Computed values

According to rev-vdW-DF2, MoOCl₄ adsorbed on Cl-precovered Mo(110) with 8.0 Cl atoms per nm² (surface cell area 1.12 nm²) (remark: the layer rearranges into a higher form than its reference, and a lower one may exist; an adsorbed state may be short-lived) has a nearest-neighbour Cl_ads–Mo_surf distance of 2.49 Å, a nearest-neighbour O_ads–Mo_surf distance of 2.15 Å, a largest Mo-Cl bond length inside the adsorbate of 2.50 Å and a Mo-O bond length of the adsorbed species of 2.02 Å.
According to rev-vdW-DF2, an atom of chlorine bound to the silicon-terminated (110) face of Mo₃Si already covered with 3.0 C₆H₆ units per square nanometer (surface cell area 2.03 nm²) has a nearest-neighbour Cl_ads–Mo_surf distance of 2.47 Å.